Simulation summary

transition-state theory on r2SCAN+rVV10 run on bare TiN(100) surface, WCl5 adsorbed on a full inhibitor layer of acetic acid (bound by AcOH → C2H3O2* + ½ H2; 5.6 per nm²), lateral cell area 1.78 nm², under 10 Pa of gas (remark: not checked against measurements; each molecule is taken to wait as the bound ion; the adsorbed precursor is ionized, so this holds only at about one per cell; with estimated vibrations) finished: log10(equilibrium coverage) of the molecularly adsorbed species at 400 °C, as a fraction of sites and with reactions neglected = -3.3
transition-state theory on rev-vdW-DF2//r2SCAN+rVV10 run on OH-terminated amorphous HfO2 (6.7 OH nm⁻²), tricarbonyl(1,3-cyclohexadiene)ruthenium adsorbed, lateral cell area 1.19 nm², under 10 Pa of gas (remark: not checked against measurements; one patch of a glass that a learned potential made) finished: log10(equilibrium coverage) of the molecularly adsorbed species at 250 °C, as a fraction of sites and with reactions neglected = -6.7
transition-state theory on rev-vdW-DF2//r2SCAN+rVV10 run on OH-terminated amorphous Al2O3 (7.2 OH nm⁻²), MoCl5 adsorbed on a full inhibitor layer of 1,2,4-triazole (bound by triazole + OH* → C2H2N3* + H2O; 2.7 per nm²), lateral cell area 1.11 nm², under 10 Pa of gas (remark: not checked against measurements; one patch of a glass that a learned potential made; the slab has a lower form; with estimated vibrations) finished: log10(equilibrium coverage) of the molecularly adsorbed species at 400 °C, as a fraction of sites and with reactions neglected = -2.3
transition-state theory on rev-vdW-DF2//r2SCAN+rVV10 run on clean (111) facet of Cu, dichlorobis(cyclopentadienyl)hafnium adsorbed on a full inhibitor layer of aniline (bound by aniline → C6H6N* + ½ H2; 5.4 per nm²), lateral cell area 1.48 nm², under 10 Pa of gas (remark: not checked against measurements; with estimated vibrations) finished: log10(equilibrium coverage) of the molecularly adsorbed species at 250 °C, as a fraction of sites and with reactions neglected = -10.6
transition-state theory on optB88-vdW//r2SCAN+rVV10 run on clean (0001) facet of Ru, bis(ethylcyclopentadienyl)ruthenium adsorbed on a full inhibitor layer of hexanethiol (bound by HexSH → C6H13S* + ½ H2; 5.7 per nm²), less one molecule per cell,, lateral cell area 1.57 nm², under 10 Pa of gas (remark: not checked against measurements; with estimated vibrations) finished: log10(equilibrium coverage) of the molecularly adsorbed species at 250 °C, as a fraction of sites and with reactions neglected = -7.9
transition-state theory on r2SCAN+rVV10 run on NH2/NH-terminated amorphous Si3N4 (4.3 NH2/nm², 4.3 NH/nm²), Hf(NO3)4 adsorbed on a full inhibitor layer of acetic acid (bound by AcOH + NH2* → C2H3O2* + NH3; 4.3 per nm²), lateral cell area 1.16 nm², under 10 Pa of gas (remark: not checked against measurements; one patch of a glass that a learned potential made; the slab has a lower form; with estimated vibrations) finished: log10(equilibrium coverage) of the molecularly adsorbed species at 250 °C, as a fraction of sites and with reactions neglected = -4.3
transition-state theory on ωB97M-V//r2SCAN+rVV10 run on amorphous SiO2 with a methylated surface, used as a model of SiOCH, having 2.8 Si-CH3 and 1.4 OH per square nanometer, methanethiol adsorbed, lateral cell area 1.45 nm², under 10 Pa of gas (remark: not checked against measurements; one patch of a glass that a learned potential made; the slab may have a lower form) finished: log10(equilibrium coverage) of the molecularly adsorbed species at 250 °C, as a fraction of sites and with reactions neglected = -6.9
transition-state theory on rev-vdW-DF2//r2SCAN+rVV10 run on clean (110) facet of W, butanethiol adsorbed, lateral cell area 1.13 nm², under 10 Pa of gas (remark: this method missed its lab check on desorption) finished: log10(equilibrium coverage) of the molecularly adsorbed species at 250 °C, as a fraction of sites and with reactions neglected = 0.0
transition-state theory on optB88-vdW//r2SCAN+rVV10 run on bare C54-TiSi2(001), tetrakis(dimethylamido)hafnium adsorbed on a full inhibitor layer of aniline (bound by aniline → C6H6N* + H*; 4.5 per nm²), 1.57 nm² cell, gas at 10 Pa (remark: not checked against measurements; the slab has a lower form; with estimated vibrations) finished: log10(equilibrium coverage) of the molecularly adsorbed species at 250 °C, as a fraction of sites and with reactions neglected = -8.1
transition-state theory on rev-vdW-DF2//r2SCAN+rVV10 run on clean (110) facet of Mo, MoO2Cl2 adsorbed on a full inhibitor layer of methanethiol (bound by MeSH → CH3S* + ½ H2; 7.8 per nm²), lateral cell area 1.54 nm², under 10 Pa of gas (remark: not checked against measurements; the adsorbed precursor is ionized, so this holds only at about one per cell; with estimated vibrations) finished: log10(equilibrium coverage) of the molecularly adsorbed species at 400 °C, as a fraction of sites and with reactions neglected = -6.0
transition-state theory on optB88-vdW//r2SCAN+rVV10 run on Si(100)-(2×1), with one H on each dimer atom, HfI4 adsorbed, 1.18 nm² cell, gas at 10 Pa (remark: not checked against measurements) finished: log10(equilibrium coverage) of the molecularly adsorbed species at 250 °C, as a fraction of sites and with reactions neglected = -8.4
transition-state theory on rev-vdW-DF2//r2SCAN+rVV10 run on wurtzite CoO(0001) with 5.7 bridging OH per nm² (a model of cobalt's native oxide), tetrakis(dimethylamido)hafnium adsorbed on a full inhibitor layer of butanethiol (bound by BuSH + OH* → C4H9S* + H2O; 5.7 per nm²), less one molecule per cell,, 1.40 nm² cell, gas at 10 Pa (remark: not checked against measurements; this method nearly closes the oxide's gap; with estimated vibrations) finished: log10(equilibrium coverage) of the molecularly adsorbed species at 250 °C, as a fraction of sites and with reactions neglected = -11.6